DFT results

## olivine-type Mg2SiS4, V_S (q = 0) defect
r²SCAN results
M_tot(with vacancy) − M_tot(pristine): 0.00 μ_B

## ordered MgSn0.5Ge0.5P2 [I-4]
r²SCAN results
magnetization M: 0.00 μ_B/atom

## Ba2MgCl6 [P21/c]
r²SCAN+rVV10 results
formation energy per atom: -2.76 eV atom⁻¹

## ordered Ga0.8Al0.2N [I-4m2], V_N (q = 0) defect, N-rich
r²SCAN results
formation energy E_f: 4.12 eV